DFT results

According to DFT (r2SCAN), the La-Y pair (La_Zr–Y_Zr) in monoclinic ZrO2 has a minimum energy found with respect to the nearest pair for charge -2 and defect–defect distance 4.56 Å of -0.03 eV.
At the DFT (r2SCAN) level, the Al-In pair (Al_Hf–In_Hf) in monoclinic HfO2 shows a minimum energy found with respect to the nearest pair for charge -2 and defect–defect distance 4.54 Å of 0.15 eV.
At the DFT (r2SCAN) level, the Al-vacancy pair (Al_Ga–V_Ga) in wurtzite GaN shows a minimum energy found with respect to the nearest pair for charge -3 and defect–defect distance 4.5 Å of 0.07 eV.